Simulation summary

At the DFT-PBEsol level, trigonal BaHfP₂O₈ (space group #164) (under biaxial strain of +1.5% in the (0001) plane, other dimensions fixed) shows an energy relative to the unstrained structure of 5.027 meV atom⁻¹ and an average in-plane stress (tensile positive) of 3.507 GPa.

According to PET-MAD-S 1.6 (machine-learned potential), orthorhombic CoIrGe₂ (space group #31) (uniaxial strain ∥ [010]: +1%) has an energy relative to the unstrained structure of 1.143 meV atom⁻¹ and a uniaxial stress (tension positive) of 2.394 GPa.

At the r2SCAN-L level, rhombohedral AlB₄N₅ (space group #160) (under an applied pressure of 5 GPa) shows a volume of 7 Å³/atom.

At the SCAN level, BaInGeH (space group P3m1) shows a volume of 24 Å³/atom.

At the DFT-HSE06 level, inverse perovskite Sc₃AlN shows a D(E) averaged from about 0.2 eV below to about 0.2 eV above E_F of 0.374 states/eV per atom.

At the DFT-PBEsol level, orthorhombic BeCd₄SeTe₄ (space group #44) shows an E_form of -0.4 eV per atom.

According to DFT-r2SCAN, ZnHgSeTe (space group P3m1) (-1.5% biaxial strain in the (001) plane) has a length of lattice vector a of 4.257 Å, a c of 14.46 Å, a theoretical density of 6.915 g/cm³, a mean nearest-neighbour (NN) spacing of 2.578 Å, a shortest Se nearest-neighbour distance of 2.448 Å and a longest Se–X distance (X = first-shell neighbor) of 2.668 Å.

At the DFT-PBEsol level, monoclinic Zr₂Pt₂S₂Te₃Se₃ (space group #8) (remark: doubtful: it includes the strain energy of another functional's geometry) shows an enthalpy of mixing ΔH_mix from the Pm end members ZrPtSSe₃ and ZrPtSTe₃ of 13.92 meV atom⁻¹.